{"compound": "ZnSnO₃ in the amorphous state", "system": "reaction Zn-O + H2O → Zn-OH + H-O of one molecule with one Zn-O bond, at one 2.01 Å bond picked for a low transition state, with the attacked Zn bonded to 4 O, and the leaving O to 2 Sn and 1 Zn at angles of 98° and 132° to the bond, at the transition state", "method": "r2SCAN+rVV10", "remark": "a learned potential made the glass; other bonds change too", "net Bader charge of the zinc atom under attack [e]": 1.35, "Bader charge on the leaving O atom [e]": -1.27, "Bader charge q of the O from the incoming molecule [e]": -1.31, "transferred-H Bader charge [e]": 0.60}
{"compound": "dicobalt hexacarbonyl tert-butylacetylene adsorbed on bare GaN(10-10)", "system": "coverage 0.55 per nm², intact", "method": "r2SCAN+rVV10", "remark": "at best metastable, as a reacted form is lower in r2SCAN+rVV10", "distortion energy of the surface on adsorption [eV]": 2.45, "energy cost of distorting the adsorbate from its free geometry to its adsorbed geometry [eV]": 3.27, "interaction energy between the distorted adsorbate and distorted surface [eV]": -9.81, "nonlocal correlation contribution to the adsorption energy (dispersion) [eV]": -1.06}
{"compound": "CCHCH₂CHCCHCHC* dissociation to CCHCHCHCCHCHC* + H* at the (111) surface of platinum", "method": "harmonic transition-state theory on r2SCAN+rVV10//rev-vdW-DF2", "remark": "the same calculation in rev-vdW-DF2 missed its lab check on barriers", "log10 of the forward rate coefficient in s⁻¹ at 200 °C": 2.9, "log10 of the forward rate coefficient in s⁻¹ at 300 °C": 4.7, "log10 of the forward rate coefficient in s⁻¹ at 400 °C": 6.0, "log10 of the reverse reaction rate per site in s⁻¹ at unit coverages and 300 °C": 3.7}
{"compound": "niobium nitride", "space_group": "Fm3̄m", "system": "relaxed (110)[11̄0] shear, constant hydrostatic P = 8 GPa, stress and strain measured from the pressurized state", "method": "DFT (r2SCAN)", "remark": "in r2SCAN the structure is unstable, or nearly so, even before it's strained", "interatomic distance of the most elongated Nb-N neighbor pair at 0% applied shear strain [Å]": 2.188, "interatomic distance of the most elongated Nb-N neighbor pair at 1.4% applied shear strain [Å]": 2.204, "interatomic distance of the most elongated Nb-N neighbor pair at 3.5% applied shear strain [Å]": 2.230, "interatomic distance of the most elongated Nb-N neighbor pair at 7% applied shear strain [Å]": 2.276, "interatomic distance of the most elongated Nb-N neighbor pair at 10.5% applied shear strain [Å]": 2.328, "interatomic distance of the most elongated Nb-N neighbor pair at 14% applied shear strain [Å]": 2.386}
{"compound": "hexagonal La2O3", "space_group": "P-3m1", "system": "Cu on La's site, net spin 2 μB at charge +2 and 1 μB at charge +1", "method": "DFT (r2SCAN)", "remark": "it has rearranged away from the named sites; the same atoms are lower as another defect; one charge would lose its carrier to a band", "mass-weighted lattice relaxation ΔQ between the +2 and +1 charge states [amu^½ Å]": 2.26, "largest single-atom relaxation between charge states +2 and +1 [Å]": 0.10}
{"compound": "TiN", "space_group": "Fm-3m", "system": "free-standing 1.06 nm thick (100) film, 5 atomic layers, with 5.6 F atoms/nm² adsorbed in an ordered layer on the top face, 300 K, current along [011]", "method": "PBEsol on rescaled r2SCAN geometries", "remark": "not checked against measurements", "width-normalized ballistic conductance at ΔE_F = -0.2 eV [G₀/nm]": 13.1, "width-normalized ballistic conductance at ΔE_F = -0.1 eV [G₀/nm]": 13.7, "width-normalized ballistic conductance at ΔE_F = +0.1 eV [G₀/nm]": 16.2, "width-normalized ballistic conductance at ΔE_F = +0.2 eV [G₀/nm]": 16.6}
{"compound": "gas-phase reaction RhO2 → Rh + O2", "method": "CCSD(T)//PBE0-D3(BJ)", "remark": "the same calculation in ωB97M-V missed its lab check on main-group barriers; the saddle lies below the separated products; a large T1 diagnostic; the program warned about an electronic state", "ΔH‡ at 298 K for one step [kJ mol⁻¹]": 329.5}
{"compound": "monoclinic hafnia", "space_group": "P2₁/c", "system": "Lu incorporated on the Hf sublattice (Lu_Hf), charge 0, spin 1/2, about C1 symmetry, nucleus: O with 2 Hf at 2.01 to 2.03 Å and 1 Lu at 2.24 Å, 2.85 Å from the atom with the most spin", "method": "hybrid DFT (HSE06)", "remark": "a lower, rearranged state exists", "¹⁷O hyperfine coupling (A_xx + A_yy + A_zz)/3 [MHz]": -2.74, "anisotropic ¹⁷O hyperfine coupling constant b (A∥ = a + 2b) [MHz]": -4.20, "¹⁷O C_Q [MHz]": 1.12, "nuclear quadrupole coupling asymmetry η": 0.36, "net unpaired spin inside the atomic Voronoi polyhedron [electrons]": 0.022, "s contribution to the site's PAW-sphere spin magnetisation [electrons]": 0.001}